{"compound": "Nb2Se4Te2Zr", "space_group": "P3m1", "method": "HSE06+D3(BJ)", "density of states within about 0.2 eV of the Fermi level [states/eV per atom]": 0.469}
{"compound": "Eu-Ca-Zn compound EuCa2Zn2", "space_group": "Cmmm", "method": "hybrid DFT (HSE06)", "density of states within about 0.2 eV of the Fermi level [states/eV per atom]": 0.652, "spin polarisation near the Fermi level [%]": 10.82, "largest spin moment on one atom [μB]": 7.108}
{"compound": "MnAlH6", "space_group": "R-3", "method": "HSE03", "remark": "doubtful: it relaxed to a cell whose proportions differ from the given one's by over 8%", "density of states within about 0.2 eV of the Fermi level [states/eV per atom]": 0.070, "spin polarisation near the Fermi level [%]": 100, "largest spin moment on one atom [μB]": 3.460}
{"compound": "Ta-Pt compound TaPt", "space_group": "Cmcm", "method": "PET-OMAD-S (machine-learned potential)", "bulk modulus [GPa]": 244}
{"compound": "FeB-type SiTi", "system": "(100) in-plane biaxial strain of +0.8%", "method": "v2-sregTM", "density of states within about 0.2 eV of the Fermi level [states/eV per atom]": 0.297}
{"compound": "wurtzite AlAs", "system": "under an applied pressure of 3 GPa", "method": "MS2", "theoretical band gap [eV]": 2.08, "expt.": "AlAs (F-43m) at ambient pressure: band gap = 2.17 eV (298 K)"}
{"compound": "V6PtSi (vanadium platinum silicide)", "space_group": "Pm-3", "method": "M06-SX", "theoretical band gap [eV]": 0.00}
{"compound": "ZrPd2Au", "space_group": "Fmmm", "method": "rev-vdW-DF2", "volume [Å³ per atom]": 16.9}
{"compound": "CaAuF5 (calcium gold fluoride)", "space_group": "P-1", "system": "(001) in-plane biaxial strain of +0.5%", "method": "DD-RSH-CAM", "theoretical smallest direct gap [eV]": 8.924}
{"compound": "O3SiZn", "space_group": "R-3c", "method": "DFT-PBEsol", "elastic Debye temperature [K]": 466.4}
{"compound": "Au2As (gold arsenide)", "space_group": "Fm-3m", "method": "DFT (r2SCAN)", "volume [Å³ per atom]": 20.2}
{"compound": "Hf-Pt-Pd-Cu compound HfPtPdCu", "space_group": "I-4m2", "method": "DFT-PBEsol", "lowest optical phonon at the zone centre (negative if imaginary) [cm⁻¹]": 125.9}